Simulation summary

## BiAs$_3$Te$_6$ in R-3m
HSE06 results
theoretical direct gap E$_g$^dir: 0.46 eV

## BeP$_2$O$_6$ in I-42d
HSE06 results
theoretical direct gap E$_g$^dir: 8.30 eV